We ran r2SCAN+rVV10 on InNaTe₂ (space group #140) and found that its ε(0) is 19.0.